Calculated properties

crystal; symmetry; case; theory; result
Ni2 Te1; Cmcm; -; r2SCAN+rVV10; "crystallographic density Dx 7.79 g/cm³; decomposition energy (negative if stable) 65 meV/atom; cohesion energy 4.18 eV per atom; electronic density of states at the Fermi level N(EF) 0.69 per eV per atom"
Sb4 Se3; R-3m; -; r2SCAN+D4; "crystallographic density Dx 5.98 g/cm³; decomposition energy (negative if stable) 24 meV/atom; electronic density of states at the Fermi level N(EF) 0.07 per eV per atom"
Be3 Ta2; Cmcm; -; r2SCAN meta-GGA; "crystallographic density Dx 10.70 g/cm³; decomposition energy (negative if stable) 28 meV/atom; cohesion energy 5.67 eV per atom; electronic density of states at the Fermi level N(EF) 0.37 per eV per atom"
La3 N1 Tl1; Pm-3m; -; r2SCAN+rVV10; "crystallographic density Dx 7.90 g/cm³; cohesion energy 4.99 eV per atom; electronic density of states at the Fermi level N(EF) 0.437 per eV per atom"
Zr12Fe11Si12; Pm; no spin; r2SCAN meta-GGA; "crystallographic density Dx 6.42 g/cm³; cohesion energy 5.62 eV per atom; electronic density of states at the Fermi level N(EF) 0.38 per eV per atom"
Pb1 Pt5 Si1; P4/mmm; -; DFT (PBEsol); "crystallographic density Dx 17.74 g/cm³; decomposition energy (negative if stable) 7 meV/atom; electronic density of states at the Fermi level N(EF) 0.17 per eV per atom"
Mo1 Nb2 Ti1; Immm; -; r2SCAN meta-GGA; "crystallographic density Dx 8.02 g/cm³; decomposition energy (negative if stable) 16 meV/atom; cohesion energy 5.85 eV per atom; electronic density of states at the Fermi level N(EF) 1.09 per eV per atom"
Gd3 In1 O6; R-3; -; r2SCAN meta-GGA; "crystallographic density Dx 7.53 g/cm³; decomposition energy (negative if stable) 8 meV/atom; cohesion energy 6.39 eV per atom"